Relaxed structures from a DFT study of a Ga vacancy near the interface of pseudomorphic Al0.25Ga0.75N on GaN(0001)

They can include metastable forms and reference structures, such as a clean host or a free molecule. Learned potentials proposed many of the starting structures, and made any amorphous part.

A periodic cell (Al20Ga139N160, charge +4, net moment 1 μB), relaxed in r2SCAN:
319
Lattice="12.7344 0 0 0 11.0283 0 0 0 25.7721" pbc="T T T"
N 12.523 1.964 0.615
N 0.011 7.342 0.649
N 6.359 1.844 0.699
N 9.536 1.836 0.652
N 4.755 4.545 0.714
N 1.595 4.594 0.718
N 7.953 4.588 0.702
N 11.136 4.594 0.695
N 3.179 7.344 0.694
N 6.364 7.334 0.657
N 9.549 7.357 0.697
N 4.806 10.108 0.695
N 7.961 10.116 0.688
N 11.126 10.119 0.68
N 3.046 1.708 0.863
Ga 7.965 0.922 1.328
Ga 11.096 0.913 1.334
Ga 0 3.724 1.349
Ga 9.54 3.668 1.326
Ga 4.814 6.38 1.335
Ga 7.958 6.421 1.331
Ga 11.106 6.405 1.327
Ga 6.43 9.152 1.334
Ga 9.502 9.18 1.341
Ga 4.881 0.877 1.392
Ga 3.161 3.703 1.404
Ga 6.378 3.675 1.356
Ga 1.592 6.431 1.354
Ga 3.495 9.023 1.445
Ga 12.435 9.019 1.415
N 2.207 0.795 1.534
N 2.041 0.869 2.792
N 4.848 0.922 3.304
N 7.982 0.923 3.278
N 11.152 0.923 3.276
N 0.022 3.71 3.29
N 3.211 3.738 3.322
N 6.387 3.69 3.3
N 9.57 3.687 3.282
N 1.603 6.449 3.293
N 7.975 6.447 3.282
N 4.798 6.453 3.28
N 11.162 6.466 3.275
N 0.015 9.216 3.256
N 3.228 9.182 3.292
N 6.39 9.195 3.28
N 9.573 9.207 3.284
Ga 3.335 1.938 3.938
Ga 7.976 4.617 3.946
Ga 9.554 7.369 3.946
Ga 1.628 10.077 3.855
Ga 6.428 1.867 3.965
Ga 9.521 1.865 3.953
Ga 12.488 2.009 4.026
Ga 1.612 4.623 3.98
Ga 4.826 4.634 3.967
Ga 11.121 4.649 3.95
Ga 0.019 7.339 3.967
Ga 3.207 7.32 3.972
Ga 6.394 7.362 3.951
Ga 4.838 10.123 3.981
Ga 7.977 10.12 3.951
Ga 11.131 10.129 3.97
N 3.194 1.854 5.843
N 1.607 10.155 5.782
N 0.012 1.858 5.874
N 6.386 1.855 5.893
N 9.568 1.853 5.883
N 1.604 4.618 5.9
N 4.793 4.614 5.896
N 7.976 4.609 5.884
N 11.158 4.615 5.882
N 0.017 7.377 5.884
N 3.196 7.37 5.89
N 6.381 7.366 5.886
N 9.565 7.367 5.881
N 4.795 10.124 5.892
N 7.974 10.123 5.885
N 11.156 10.125 5.884
Ga 1.616 0.937 6.52
Ga 4.798 0.935 6.545
Ga 3.201 3.701 6.548
Ga 7.973 6.445 6.547
Ga 0.019 9.217 6.527
Ga 3.197 9.213 6.528
Ga 7.972 0.929 6.555
Ga 11.136 0.921 6.564
Ga 0.015 3.721 6.568
Ga 6.388 3.695 6.555
Ga 9.561 3.695 6.55
Ga 1.607 6.457 6.561
Ga 4.796 6.452 6.558
Ga 11.15 6.457 6.551
Ga 6.39 9.197 6.554
Ga 9.557 9.197 6.551
N 1.601 0.933 8.449
N 4.782 0.934 8.474
N 7.97 0.931 8.486
N 11.154 0.932 8.483
N 0.01 3.688 8.489
N 3.193 3.686 8.477
N 6.378 3.69 8.489
N 9.563 3.689 8.482
N 1.601 6.447 8.486
N 4.783 6.448 8.487
N 7.97 6.446 8.482
N 11.155 6.448 8.481
N 0.018 9.21 8.459
N 3.185 9.21 8.462
N 6.377 9.203 8.485
N 9.563 9.203 8.484
Ga 0.013 1.848 9.136
Ga 3.192 1.85 9.132
Ga 6.377 1.85 9.138
Ga 9.558 1.853 9.141
Ga 1.606 4.609 9.142
Ga 4.785 4.608 9.139
Ga 7.97 4.609 9.14
Ga 11.148 4.611 9.143
Ga 0.01 7.37 9.133
Ga 3.193 7.369 9.136
Ga 6.379 7.364 9.14
Ga 9.559 7.362 9.14
Ga 1.601 10.127 9.133
Ga 4.784 10.123 9.131
Ga 7.968 10.121 9.142
Ga 11.156 10.119 9.136
N 0.009 1.842 11.074
N 3.187 1.845 11.068
N 6.372 1.842 11.078
N 9.559 1.846 11.076
N 1.601 4.606 11.079
N 4.777 4.605 11.079
N 7.968 4.604 11.08
N 11.148 4.606 11.081
N 0.007 7.365 11.07
N 3.189 7.362 11.076
N 6.373 7.36 11.076
N 9.558 7.358 11.08
N 1.596 10.122 11.072
N 4.781 10.119 11.072
N 7.963 10.118 11.081
N 11.154 10.118 11.075
Ga 1.6 0.928 11.729
Ga 4.778 0.927 11.725
Ga 7.965 0.928 11.727
Ga 11.148 0.927 11.726
Ga 0.006 3.684 11.716
Ga 3.189 3.681 11.727
Ga 6.372 3.684 11.715
Ga 9.556 3.683 11.729
Ga 1.596 6.445 11.726
Ga 4.781 6.443 11.726
Ga 7.963 6.441 11.728
Ga 11.151 6.444 11.727
Ga 0.007 9.198 11.728
Ga 3.189 9.2 11.716
Ga 6.371 9.196 11.726
Ga 9.557 9.198 11.716
N 1.625 0.939 13.681
N 4.745 0.939 13.679
N 7.991 0.941 13.678
N 11.115 0.94 13.68
N 3.185 3.642 13.679
N 9.553 3.644 13.68
N 0.003 3.678 13.656
N 6.368 3.679 13.655
N 1.564 6.455 13.679
N 4.806 6.455 13.679
N 7.93 6.454 13.68
N 11.177 6.455 13.679
N 0.004 9.159 13.681
N 3.184 9.195 13.657
N 6.367 9.159 13.679
N 9.554 9.194 13.656
Ga 0.003 1.841 14.297
Al 3.185 1.84 14.285
Ga 6.368 1.842 14.293
Al 9.552 1.841 14.281
Ga 1.594 4.598 14.293
Ga 4.777 4.598 14.294
Ga 7.959 4.598 14.294
Ga 11.145 4.598 14.293
Al 0.003 7.356 14.284
Ga 3.186 7.356 14.297
Al 6.368 7.355 14.281
Ga 9.552 7.355 14.293
Ga 1.595 10.112 14.299
Ga 4.776 10.112 14.297
Ga 7.96 10.112 14.292
Ga 11.145 10.112 14.295
N 3.181 1.836 16.183
N 9.548 1.836 16.176
N 0 7.352 16.182
N 6.365 7.35 16.177
N 9.549 7.385 16.25
N 0.001 1.872 16.258
N 6.364 1.873 16.252
N 1.56 4.576 16.252
N 4.804 4.575 16.252
N 7.925 4.575 16.252
N 11.172 4.576 16.251
N 3.183 7.388 16.259
N 1.622 10.09 16.262
N 4.741 10.089 16.258
N 7.987 10.091 16.251
N 11.112 10.089 16.256
Ga 1.596 0.92 16.85
Ga 4.769 0.921 16.845
Ga 7.961 0.921 16.843
Ga 11.132 0.922 16.84
Ga 3.183 3.669 16.844
Al 6.364 3.674 16.844
Ga 9.547 3.668 16.841
Al 12.733 3.677 16.841
Ga 1.586 6.432 16.844
Ga 4.782 6.432 16.845
Ga 7.951 6.434 16.843
Ga 11.144 6.434 16.84
Ga -0.001 9.181 16.848
Ga 6.366 9.18 16.843
Al 9.546 9.187 16.838
Al 3.183 9.188 16.85
N 6.359 3.669 18.747
N 12.731 3.674 18.743
N 9.542 9.183 18.737
N 1.619 0.93 18.832
N 4.738 0.933 18.814
N 7.982 0.932 18.811
N 11.1 0.934 18.809
N 3.179 3.631 18.813
N 9.544 3.634 18.808
N 1.556 6.441 18.814
N 4.805 6.441 18.814
N 7.92 6.446 18.81
N 11.168 6.446 18.807
N 6.362 9.144 18.812
N 12.732 9.146 18.829
N 3.178 9.185 18.762
Al 3.186 1.836 19.395
Ga 6.361 1.839 19.4
Al 9.538 1.835 19.391
Ga 12.719 1.844 19.382
Ga 1.587 4.581 19.399
Ga 4.774 4.582 19.403
Ga 7.947 4.586 19.395
Ga 11.137 4.587 19.39
Ga 3.182 7.34 19.391
Al 6.363 7.343 19.398
Ga 9.543 7.35 19.391
Al 12.729 7.334 19.389
Ga 1.593 10.098 19.397
Ga 4.776 10.106 19.393
Ga 7.957 10.101 19.391
Ga 11.121 10.103 19.378
N 3.183 1.833 21.305
N 9.534 1.831 21.293
N 6.358 7.339 21.301
N 12.727 7.324 21.296
N 6.351 1.864 21.381
N 12.713 1.876 21.365
N 1.561 4.559 21.381
N 4.794 4.557 21.386
N 7.915 4.565 21.368
N 11.163 4.567 21.365
N 3.182 7.367 21.371
N 9.542 7.38 21.366
N 1.616 10.079 21.44
N 4.747 10.089 21.376
N 7.982 10.083 21.366
N 11.088 10.083 21.358
Ga 7.952 0.913 21.946
Ga 11.111 0.916 21.929
Ga 1.582 0.961 21.889
Ga 9.537 3.662 21.946
Al 12.72 3.68 21.946
Ga 1.583 6.417 21.947
Ga 7.946 6.422 21.948
Ga 11.128 6.419 21.945
Ga 12.68 9.146 21.884
Al 3.217 9.156 21.913
Ga 6.37 9.168 21.945
Al 9.531 9.176 21.945
Ga 4.761 0.917 21.966
Ga 3.179 3.653 21.979
Al 6.361 3.666 21.96
Ga 4.783 6.414 21.953
N 1.591 0.932 23.934
N 7.974 0.93 23.923
N 11.083 0.925 23.904
N 9.541 3.627 23.921
N 6.356 3.664 23.867
N 12.726 3.675 23.853
N 1.554 6.435 23.931
N 4.8 6.426 23.935
N 7.918 6.441 23.922
N 11.17 6.445 23.923
N 6.36 9.132 23.924
N 12.704 9.127 23.922
N 3.198 9.165 23.863
N 9.54 9.178 23.854
N 4.704 0.929 23.971
N 3.164 3.576 23.991
Ga 1.573 10.089 24.043
Ga 6.358 1.838 24.503
Al 9.53 1.835 24.509
Ga 12.694 1.84 24.458
Ga 1.578 4.574 24.517
Ga 4.77 4.562 24.518
Ga 7.948 4.585 24.508
Ga 11.129 4.585 24.495
Ga 3.181 7.32 24.493
Al 6.365 7.331 24.516
Ga 9.538 7.344 24.499
Al 12.728 7.323 24.502
Ga 4.79 10.097 24.494
Ga 7.953 10.101 24.492
Ga 11.108 10.108 24.476
Al 3.134 1.778 24.568

A periodic cell (Al20Ga139N160, charge +4, net moment 1 μB), relaxed in r2SCAN:
319
Lattice="12.7344 0 0 0 11.0283 0 0 0 25.7721" pbc="T T T"
N 0.002 7.332 0.647
N 6.308 1.824 0.72
N 9.615 1.821 0.679
N 4.761 4.55 0.703
N 11.164 4.546 0.702
N 1.591 4.637 0.707
N 7.959 4.574 0.708
N 3.181 7.335 0.685
N 6.363 7.346 0.659
N 9.557 7.347 0.702
N 4.767 10.122 0.688
N 7.962 10.119 0.693
N 11.148 10.121 0.689
N 2.834 1.775 0.833
N 0.346 1.779 0.874
Ga 7.964 0.926 1.341
Ga 9.549 3.657 1.349
Ga 4.819 6.382 1.337
Ga 7.956 6.418 1.337
Ga 11.108 6.377 1.339
Ga 6.419 9.172 1.337
Ga 9.501 9.178 1.35
Ga 4.737 0.893 1.391
Ga 11.179 0.894 1.388
Ga 0.039 3.749 1.388
Ga 3.149 3.748 1.379
Ga 6.372 3.663 1.36
Ga 1.588 6.454 1.362
Ga 3.503 8.997 1.45
Ga 12.417 8.988 1.435
N 1.591 1.334 1.47
N 1.599 1.092 2.894
N 4.771 0.938 3.299
N 7.963 0.936 3.282
N 11.149 0.938 3.297
N 0.003 3.731 3.302
N 3.185 3.73 3.296
N 6.367 3.694 3.297
N 9.554 3.692 3.29
N 1.592 6.464 3.293
N 4.775 6.46 3.278
N 7.959 6.45 3.283
N 11.149 6.459 3.279
N 3.191 9.215 3.276
N 6.364 9.207 3.278
N 9.556 9.209 3.285
N 12.731 9.213 3.264
Ga 1.593 10.121 3.841
Ga 3.225 1.909 3.904
Ga 12.699 1.907 3.903
Ga 7.962 4.615 3.949
Ga 9.544 7.367 3.948
Ga 7.96 10.13 3.95
Ga 6.386 1.866 3.952
Ga 9.537 1.866 3.954
Ga 1.594 4.631 3.975
Ga 4.799 4.626 3.96
Ga 11.121 4.625 3.961
Ga 0.001 7.338 3.977
Ga 3.185 7.337 3.975
Ga 6.377 7.368 3.951
Ga 4.811 10.142 3.975
Ga 11.113 10.142 3.973
N 0.018 1.854 5.827
N 3.169 1.855 5.828
N 1.593 10.163 5.774
N 6.368 1.856 5.882
N 9.555 1.856 5.883
N 1.594 4.623 5.894
N 4.776 4.617 5.888
N 7.961 4.613 5.885
N 11.145 4.616 5.888
N 0.004 7.379 5.889
N 3.183 7.378 5.888
N 6.368 7.37 5.883
N 9.553 7.37 5.882
N 4.779 10.128 5.885
N 7.96 10.126 5.881
N 11.143 10.128 5.884
Ga 1.593 0.946 6.523
Ga 4.775 0.943 6.532
Ga 7.96 0.935 6.546
Ga 11.147 0.943 6.532
Ga 0.002 3.698 6.538
Ga 3.185 3.698 6.537
Ga 6.372 3.695 6.548
Ga 9.549 3.695 6.547
Ga 7.961 6.448 6.545
Ga 0.006 9.222 6.522
Ga 3.181 9.222 6.523
Ga 6.375 9.203 6.55
Ga 9.546 9.203 6.55
Ga 1.594 6.457 6.56
Ga 4.783 6.454 6.553
Ga 11.138 6.454 6.553
N 1.593 0.933 8.453
N 4.771 0.937 8.465
N 7.96 0.933 8.48
N 11.15 0.937 8.465
N 0.002 3.686 8.472
N 3.184 3.686 8.47
N 6.368 3.691 8.483
N 9.553 3.691 8.481
N 1.593 6.449 8.485
N 4.774 6.45 8.483
N 7.961 6.449 8.481
N 11.146 6.45 8.483
N 0.011 9.212 8.456
N 3.176 9.212 8.458
N 6.367 9.206 8.481
N 9.554 9.206 8.483
Ga 0.003 1.85 9.131
Ga 3.184 1.851 9.128
Ga 6.368 1.851 9.131
Ga 9.554 1.853 9.129
Ga 1.595 4.607 9.132
Ga 4.775 4.609 9.134
Ga 7.962 4.611 9.136
Ga 11.144 4.609 9.134
Ga 0.002 7.372 9.13
Ga 3.185 7.371 9.132
Ga 6.37 7.366 9.136
Ga 9.552 7.365 9.138
Ga 1.592 10.129 9.132
Ga 4.775 10.127 9.125
Ga 7.96 10.125 9.137
Ga 11.149 10.127 9.125
N 0.004 1.844 11.072
N 3.183 1.846 11.067
N 6.367 1.844 11.075
N 9.555 1.846 11.07
N 1.596 4.606 11.075
N 4.773 4.606 11.076
N 7.963 4.606 11.079
N 11.144 4.606 11.076
N 0.002 7.366 11.07
N 3.185 7.364 11.075
N 6.369 7.362 11.075
N 9.553 7.359 11.08
N 1.591 10.122 11.072
N 4.776 10.121 11.07
N 7.958 10.12 11.079
N 11.149 10.121 11.07
Ga 1.595 0.929 11.726
Ga 4.774 0.928 11.723
Ga 7.962 0.929 11.722
Ga 11.144 0.928 11.723
Ga 0.002 3.684 11.712
Ga 3.185 3.683 11.723
Ga 6.368 3.685 11.711
Ga 9.553 3.683 11.723
Ga 1.592 6.445 11.721
Ga 4.777 6.444 11.723
Ga 7.959 6.442 11.726
Ga 11.147 6.444 11.723
Ga 0.002 9.2 11.725
Ga 3.185 9.201 11.714
Ga 6.367 9.198 11.723
Ga 9.554 9.2 11.711
N 1.624 0.94 13.682
N 4.745 0.94 13.679
N 7.991 0.942 13.677
N 11.114 0.94 13.68
N 3.185 3.643 13.679
N 9.552 3.644 13.678
N 0.002 3.679 13.656
N 6.368 3.68 13.655
N 1.563 6.456 13.679
N 4.806 6.455 13.679
N 7.93 6.455 13.68
N 11.176 6.455 13.679
N 0.003 9.16 13.681
N 3.184 9.195 13.658
N 6.367 9.16 13.679
N 9.553 9.196 13.656
Ga 0.002 1.842 14.295
Al 3.185 1.841 14.283
Ga 6.369 1.842 14.292
Al 9.552 1.842 14.28
Ga 1.593 4.598 14.29
Ga 4.778 4.598 14.291
Ga 7.96 4.598 14.293
Ga 11.144 4.598 14.291
Al 0.002 7.356 14.282
Ga 3.185 7.356 14.294
Al 6.369 7.356 14.28
Ga 9.552 7.356 14.291
Ga 1.594 10.113 14.298
Ga 4.777 10.113 14.295
Ga 7.96 10.114 14.291
Ga 11.144 10.113 14.295
N 3.184 1.836 16.184
N 9.551 1.837 16.179
N 0.001 7.352 16.184
N 6.369 7.351 16.178
N 0.003 1.871 16.26
N 6.369 1.872 16.253
N 1.562 4.575 16.252
N 4.808 4.574 16.253
N 7.929 4.575 16.255
N 11.174 4.575 16.253
N 3.186 7.387 16.259
N 9.552 7.386 16.253
N 1.624 10.09 16.265
N 4.745 10.09 16.259
N 7.991 10.092 16.254
N 11.114 10.09 16.259
Ga 1.599 0.921 16.849
Ga 4.774 0.922 16.843
Ga 7.966 0.922 16.847
Ga 11.135 0.923 16.842
Al 0.001 3.677 16.841
Ga 3.185 3.67 16.843
Al 6.369 3.673 16.845
Ga 9.551 3.667 16.847
Ga 1.588 6.432 16.842
Ga 4.786 6.432 16.842
Ga 7.955 6.433 16.844
Ga 11.146 6.432 16.842
Ga 0 9.182 16.848
Al 3.187 9.188 16.849
Ga 6.371 9.181 16.843
Al 9.55 9.187 16.841
N 0.001 3.673 18.746
N 6.368 3.667 18.75
N 9.549 9.184 18.745
N 1.625 0.929 18.837
N 4.747 0.934 18.814
N 7.992 0.934 18.82
N 11.107 0.935 18.815
N 3.184 3.634 18.815
N 9.552 3.63 18.819
N 1.561 6.439 18.815
N 4.814 6.441 18.813
N 7.928 6.445 18.814
N 11.173 6.442 18.813
N 0 9.146 18.835
N 6.37 9.146 18.815
N 3.186 9.184 18.764
Al 3.195 1.838 19.392
Ga 6.37 1.838 19.405
Al 9.549 1.833 19.407
Ga 12.724 1.845 19.384
Ga 1.589 4.58 19.401
Ga 4.783 4.582 19.4
Ga 7.955 4.586 19.399
Ga 11.146 4.583 19.401
Ga 3.189 7.337 19.384
Al 6.371 7.344 19.398
Ga 9.55 7.35 19.396
Al 12.732 7.331 19.387
Ga 1.599 10.095 19.393
Ga 4.784 10.108 19.392
Ga 7.964 10.103 19.399
Ga 11.126 10.108 19.387
N 3.196 1.837 21.302
N 9.556 1.825 21.318
N 6.369 7.342 21.303
N 12.731 7.32 21.295
N 6.364 1.861 21.39
N 12.726 1.874 21.372
N 1.561 4.557 21.389
N 4.807 4.557 21.383
N 7.927 4.564 21.375
N 11.178 4.558 21.384
N 3.192 7.36 21.364
N 9.553 7.38 21.374
N 1.625 10.071 21.445
N 4.758 10.094 21.378
N 7.993 10.085 21.378
N 11.097 10.094 21.377
Ga 1.598 0.957 21.873
Ga 1.59 6.418 21.942
Ga 4.795 6.413 21.949
Al 3.234 9.148 21.9
Ga 12.681 9.139 21.88
Ga 6.38 9.171 21.949
Ga 4.769 0.922 21.972
Ga 7.965 0.915 21.965
Ga 11.139 0.924 21.964
Ga 3.188 3.66 21.97
Al 6.372 3.664 21.965
Ga 9.546 3.659 21.96
Al 12.733 3.667 21.972
Ga 7.955 6.423 21.953
Ga 11.136 6.413 21.952
Al 9.54 9.178 21.956
N 3.217 9.152 23.846
N 1.622 0.908 23.905
N 7.997 0.937 23.948
N 0.013 3.638 23.903
N 9.552 3.621 23.934
N 6.367 3.66 23.871
N 1.559 6.442 23.923
N 4.812 6.428 23.93
N 7.926 6.441 23.928
N 11.179 6.43 23.93
N 6.366 9.142 23.929
N 12.711 9.119 23.92
N 9.554 9.181 23.866
N 4.698 0.943 23.989
N 11.148 0.941 23.979
N 3.17 3.595 23.974
Ga 1.59 10.066 23.99
Ga 0.055 1.813 24.526
Ga 6.361 1.837 24.526
Al 9.562 1.835 24.541
Ga 1.591 4.592 24.517
Ga 4.783 4.566 24.509
Ga 7.957 4.582 24.517
Ga 11.141 4.569 24.508
Ga 3.192 7.316 24.486
Al 6.371 7.337 24.519
Ga 9.548 7.339 24.506
Al 12.732 7.318 24.504
Ga 4.788 10.104 24.492
Ga 7.963 10.103 24.502
Ga 11.127 10.102 24.493
Al 3.117 1.806 24.552

A periodic cell (Al20Ga139N160, charge +4, net moment 1 μB), relaxed in HSE06:
319
Lattice="12.7344 0 0 0 11.0283 0 0 0 25.7721" pbc="T T T"
N 3.409 1.967 0.565
N 6.385 1.839 0.694
N 9.564 1.838 0.659
N 11.172 4.535 0.714
N 1.588 4.589 0.717
N 4.789 4.595 0.694
N 7.965 4.587 0.701
N 0.003 7.338 0.657
N 3.172 7.347 0.687
N 9.557 7.334 0.701
N 6.371 7.357 0.653
N 4.785 10.12 0.677
N 7.962 10.116 0.687
N 11.107 10.104 0.697
N 0.134 1.708 0.919
Ga 4.819 0.914 1.333
Ga 7.963 0.922 1.325
Ga 3.19 3.723 1.336
Ga 6.38 3.674 1.336
Ga 9.543 3.666 1.342
Ga 4.821 6.407 1.321
Ga 7.953 6.42 1.328
Ga 11.112 6.369 1.334
Ga 6.417 9.176 1.324
Ga 9.486 9.157 1.345
Ga 11.03 0.874 1.39
Ga 0.028 3.701 1.418
Ga 1.585 6.429 1.352
Ga 3.497 9.021 1.435
Ga 12.409 9.003 1.439
N 0.959 0.798 1.559
N 1.131 0.857 2.809
N 4.761 0.923 3.276
N 7.939 0.922 3.276
N 11.063 0.921 3.305
N 3.164 3.708 3.283
N 6.348 3.688 3.289
N 9.531 3.685 3.292
N 12.708 3.738 3.332
N 1.578 6.448 3.292
N 7.939 6.447 3.28
N 11.123 6.449 3.28
N 4.76 6.469 3.271
N 3.167 9.22 3.266
N 6.343 9.206 3.273
N 9.526 9.195 3.287
N 12.687 9.173 3.284
Ga 6.4 1.863 3.948
Ga 12.575 1.937 3.943
Ga 7.944 4.616 3.944
Ga 4.798 4.654 3.948
Ga 6.364 7.371 3.945
Ga 9.524 7.359 3.947
Ga 1.55 10.071 3.857
Ga 7.939 10.119 3.949
Ga 9.488 1.865 3.967
Ga 3.445 2.019 4.035
Ga 1.575 4.622 3.98
Ga 11.091 4.632 3.967
Ga 3.165 7.338 3.965
Ga 12.71 7.317 3.975
Ga 4.788 10.131 3.972
Ga 11.079 10.122 3.981
N 12.722 1.853 5.847
N 1.575 10.154 5.784
N 3.173 1.859 5.877
N 6.35 1.852 5.881
N 9.531 1.855 5.895
N 1.581 4.617 5.901
N 4.76 4.615 5.881
N 7.943 4.609 5.883
N 11.125 4.613 5.897
N 3.167 7.376 5.884
N 6.354 7.368 5.881
N 9.537 7.365 5.884
N 12.723 7.369 5.893
N 4.762 10.125 5.886
N 7.943 10.123 5.884
N 11.124 10.123 5.893
Ga 1.566 0.937 6.521
Ga 11.119 0.933 6.547
Ga 6.358 3.694 6.549
Ga 12.717 3.7 6.55
Ga 7.946 6.445 6.545
Ga 3.165 9.216 6.528
Ga 12.72 9.212 6.529
Ga 4.784 0.922 6.567
Ga 7.945 0.928 6.555
Ga 3.171 3.722 6.57
Ga 9.53 3.695 6.555
Ga 1.578 6.456 6.561
Ga 4.768 6.457 6.551
Ga 11.121 6.45 6.558
Ga 6.361 9.197 6.551
Ga 9.528 9.196 6.554
N 1.583 0.932 8.451
N 4.765 0.932 8.485
N 7.948 0.93 8.486
N 11.137 0.933 8.476
N 3.175 3.688 8.489
N 6.356 3.688 8.485
N 9.541 3.689 8.488
N 12.726 3.686 8.482
N 1.584 6.447 8.488
N 4.764 6.448 8.482
N 7.949 6.446 8.482
N 11.135 6.448 8.489
N -0.001 9.209 8.462
N 3.166 9.21 8.463
N 6.356 9.203 8.483
N 9.541 9.202 8.488
Ga 3.172 1.849 9.136
Ga 12.727 1.848 9.135
Ga 6.361 1.852 9.144
Ga 9.542 1.851 9.137
Ga 1.581 4.609 9.144
Ga 4.769 4.611 9.144
Ga 7.951 4.609 9.14
Ga 11.132 4.608 9.14
Ga 3.175 7.368 9.136
Ga 6.36 7.363 9.138
Ga 9.54 7.362 9.142
Ga 12.726 7.37 9.135
Ga 1.581 10.126 9.134
Ga 4.765 10.118 9.137
Ga 7.949 10.121 9.142
Ga 11.137 10.122 9.132
N -0.001 1.842 11.076
N 3.177 1.845 11.072
N 6.362 1.843 11.083
N 9.549 1.845 11.075
N 1.59 4.606 11.082
N 4.768 4.606 11.083
N 7.957 4.604 11.081
N 11.138 4.605 11.081
N 3.179 7.362 11.077
N 6.363 7.36 11.076
N 9.547 7.357 11.083
N 12.731 7.365 11.073
N 1.585 10.122 11.074
N 4.771 10.118 11.077
N 7.952 10.118 11.083
N 11.144 10.118 11.075
Ga 1.59 0.928 11.731
Ga 4.769 0.927 11.728
Ga 7.958 0.928 11.728
Ga 11.139 0.927 11.726
Ga 3.179 3.681 11.728
Ga 6.364 3.685 11.718
Ga 9.548 3.682 11.727
Ga 12.73 3.683 11.717
Ga 1.586 6.445 11.727
Ga 4.773 6.444 11.728
Ga 7.954 6.442 11.728
Ga 11.142 6.443 11.727
Ga 3.178 9.2 11.718
Ga 6.363 9.196 11.728
Ga 9.549 9.198 11.715
Ga 12.731 9.198 11.729
N 1.623 0.939 13.684
N 4.745 0.939 13.682
N 7.991 0.94 13.681
N 11.116 0.939 13.681
N 3.184 3.643 13.681
N 9.553 3.645 13.68
N 0.001 3.678 13.659
N 6.368 3.68 13.658
N 1.563 6.455 13.682
N 4.804 6.455 13.681
N 7.931 6.454 13.681
N 11.175 6.455 13.682
N 0.002 9.16 13.683
N 3.182 9.195 13.66
N 6.367 9.16 13.681
N 9.554 9.194 13.658
Ga 0.002 1.842 14.299
Al 3.185 1.841 14.285
Ga 6.37 1.843 14.294
Al 9.553 1.842 14.281
Ga 1.591 4.597 14.294
Ga 4.778 4.597 14.294
Ga 7.96 4.597 14.295
Ga 11.145 4.597 14.295
Al 0.001 7.356 14.285
Ga 3.184 7.358 14.298
Al 6.369 7.355 14.28
Ga 9.553 7.357 14.295
Ga 1.594 10.112 14.302
Ga 4.774 10.111 14.298
Ga 7.963 10.112 14.294
Ga 11.143 10.111 14.298
N 3.187 1.837 16.185
N 9.558 1.838 16.178
N 0.005 7.353 16.186
N 6.374 7.351 16.177
N 0.008 1.871 16.261
N 6.375 1.871 16.252
N 1.567 4.577 16.254
N 4.811 4.576 16.253
N 7.937 4.576 16.253
N 11.179 4.576 16.254
N 3.188 7.387 16.259
N 9.558 7.386 16.254
N 1.627 10.091 16.266
N 4.749 10.09 16.259
N 7.997 10.091 16.253
N 11.12 10.09 16.26
Ga 4.778 0.923 16.841
Ga 7.975 0.922 16.843
Ga 11.14 0.923 16.844
Al 0.005 3.676 16.842
Ga 3.189 3.67 16.843
Al 6.375 3.675 16.839
Ga 9.558 3.667 16.847
Ga 1.59 6.434 16.844
Ga 4.791 6.436 16.84
Ga 7.959 6.435 16.843
Ga 11.153 6.433 16.846
Al 3.189 9.188 16.848
Ga 6.377 9.179 16.839
Al 9.556 9.187 16.842
Ga 1.605 0.922 16.851
Ga 0.005 9.181 16.852
N 0.008 3.671 18.745
N 6.38 3.672 18.738
N 9.561 9.183 18.744
N 1.634 0.93 18.835
N 4.758 0.935 18.809
N 8.007 0.933 18.811
N 11.12 0.933 18.814
N 3.192 3.638 18.813
N 9.563 3.633 18.817
N 1.567 6.441 18.814
N 4.82 6.447 18.807
N 7.939 6.446 18.81
N 11.183 6.442 18.815
N 0.01 9.148 18.837
N 6.381 9.146 18.806
N 3.19 9.185 18.761
Ga 0.001 1.846 19.388
Al 3.205 1.839 19.386
Ga 6.386 1.844 19.387
Al 9.562 1.834 19.402
Ga 1.592 4.582 19.397
Ga 4.798 4.587 19.387
Ga 7.966 4.587 19.394
Ga 11.159 4.583 19.404
Al 0.007 7.335 19.393
Ga 3.196 7.34 19.384
Al 6.381 7.345 19.392
Ga 9.56 7.351 19.395
Ga 1.608 10.099 19.396
Ga 4.792 10.103 19.378
Ga 7.976 10.102 19.39
Ga 11.135 10.106 19.389
N 3.213 1.841 21.296
N 9.574 1.828 21.311
N 0.008 7.326 21.302
N 6.383 7.343 21.295
N 0.006 1.871 21.375
N 6.392 1.87 21.36
N 1.563 4.561 21.381
N 4.829 4.569 21.361
N 7.944 4.568 21.368
N 11.194 4.558 21.387
N 3.198 7.362 21.363
N 9.567 7.378 21.372
N 4.771 10.082 21.354
N 8.007 10.084 21.366
N 11.111 10.091 21.377
N 1.637 10.081 21.451
Ga 4.805 0.914 21.922
Ga 7.984 0.915 21.945
Ga 1.617 0.968 21.883
Ga 3.206 3.68 21.934
Al 6.387 3.668 21.948
Ga 1.597 6.418 21.946
Ga 4.808 6.421 21.941
Ga 7.966 6.424 21.947
Ga 12.697 9.144 21.892
Al 3.245 9.152 21.897
Ga 6.394 9.169 21.937
Ga 11.15 0.921 21.963
Al 0.011 3.661 21.98
Ga 9.56 3.66 21.954
Ga 11.151 6.413 21.955
Al 9.553 9.175 21.951
N 3.229 9.159 23.844
N 1.663 0.934 23.933
N 4.775 0.923 23.896
N 8.02 0.93 23.921
N 0.024 3.616 23.921
N 3.199 3.639 23.907
N 9.566 3.625 23.93
N 6.383 3.667 23.857
N 1.567 6.436 23.931
N 4.824 6.444 23.92
N 7.937 6.441 23.922
N 11.193 6.427 23.936
N -0.001 9.133 23.935
N 6.384 9.141 23.916
N 9.565 9.173 23.861
N 11.152 0.93 23.97
Ga 1.613 10.09 24.005
Al 3.234 1.84 24.446
Ga 6.396 1.838 24.494
Al 9.567 1.835 24.518
Ga 1.606 4.574 24.514
Ga 4.801 4.584 24.493
Ga 7.969 4.584 24.506
Ga 11.159 4.563 24.515
Al 0.01 7.323 24.51
Ga 3.199 7.323 24.481
Al 6.385 7.343 24.51
Ga 9.558 7.335 24.503
Ga 4.809 10.108 24.471
Ga 7.976 10.101 24.489
Ga 11.129 10.096 24.496
Ga 0.053 1.783 24.551
